First-principles data

crystal	system	theory	remark	shortest adsorbate-surface N(ads)···Si(surf) contact (non-bonded) [Å]
atomic N adsorbed on α-quartz SiO2(0001) with 9.7 F per nm²	surface coverage 0.70 /nm²	r2SCAN+rVV10	at best metastable, as a reacted form is lower in r2SCAN+rVV10	3.46